First-principles data

adsorbed InCl₃ on a bare monoclinic ZrO₂ (-111) surface (adsorbed without dissociation, 0.75/nm²) was studied in ωB97M-V//r²SCAN+rVV10 (remark: not checked against measurements; counts from the monomer, though the vapour can be largely dimers), where its energy of adsorption, negative when adsorption is favorable equals -3.08 eV.
Within PBEsol ΔSCF on r²SCAN+rVV10 geometries, a C atom (bonded to 3 H and C; one of 4 alike) of intact adsorbed Zr(NEtMe)4 on bare (110)-oriented molybdenum surface (areal coverage of 0.65 per square nanometer) (remark: not checked against measurements; a charge-transfer final state, so the main line may lie higher) is found to have a core-level C 1s binding-energy shift (relative to C bonded to 3 H and C in gaseous Zr(NEtMe)4, after adding the adsorbate-free surface's work function) of 0.01 eV.
Se on Si's site next to Se on Si's site in diamond cubic Si (Fd-3m) (charge +1, spin 1/2, about D3d symmetry, nucleus: Si with 3 Si at 2.32 to 2.35 Å and 1 Se at 2.40 Å, with the most spin, mean of 6 alike) was studied in r²SCAN on HSE06 geometries (remark: probably depends on the cell's size; sensitive to the k-mesh; the isotropic part lacks core polarization), where its ²⁹Si isotropic hyperfine coupling constant equals -18.6 MHz and its anisotropic HF interaction constant b for ²⁹Si (defined by A∥ = a + 2b) equals -5.85 MHz.
The band of the antisymmetric N-H stretch of weakly hydrogen-bonded NH2 bonded to two Hf (one mode per cell) at the reacting site after the step N-H* + MoO2Cl2 → N-MoO2Cl* + HCl on aminated monoclinic HfO2(001), with 3.8 bridging NH2 and 3.8 bridging OH per nm² (1.1 nm² cell) was studied in DFT-PBEsol (remark: the product may have lower forms), where its mean bond distance of the stretching bonds equals 1.027 Å.